Calculated properties

formula  space group  system  functional  theoretical VBM–CBM gap [eV]
hexagonal C3CoN3Sr3  P63/m  -  HSE06  1.74
orthorhombic Mo3V3W2  Immm  -  r²SCAN  0.00
monoclinic CsPdRbSe2  C2/m  -  HSEsol  1.91
monoclinic ordered Sn0.375Ge0.625Te  Cm  -  HSE06  0.36
Sb3AsSe6  P21/m  -  HSE06+D3  0.36
ZrAl2Si  I4/mmm  (100) surface, 5.7 Å film  MS-PBEl  0.00
tetragonal Ga2IrZr5  I4/mmm  -  HSE06  0.00
BeP2Rb4  -  (11-20)-oriented film, ~9 Å thick, indexed on the ordered crystal's axes, outermost Be replaced by Sn  HSEsol  0.60
Zr2S  P-3m1  (11-20) surface, 7.0 Å film  HISS  0.00
monoclinic CoV10(001) surface  C2/m  t_film = 11.1 Å  PBEsol  0.00
hexagonal C2GaGeV4(11-20) surface  P-6m2  t_film = 5.9 Å  r2SCAN+D3(BJ)  0.00
hexagonal Ba5Ca(10-10) surface  P-62m  t_film = 12.8 Å  HSE06  0.00